Computed values

PET-OMAD-S (machine-learned potential) gives PdCuZn2 (P4/mmm) a lowest optical phonon at the zone centre (negative if imaginary) of 131.2 cm⁻¹.
DFT (r2SCAN) predicts that tetragonal Al$_{4}$As$_{2}$PSb (I$\bar{4}$2m, #121) has a lowest optical phonon at the zone centre (negative if imaginary) of 97.55 cm⁻¹, a mean lattice thermal conductivity at 300 K of 42.15 W/(m K), a lattice thermal conductivity across the c axis at 300 K of 43.02 W/(m K), a lattice thermal conductivity along the c axis at 300 K of 40.42 W/(m K) and a mean lattice thermal conductivity at 300 K with a single isotope of each element of 42.79 W/(m K).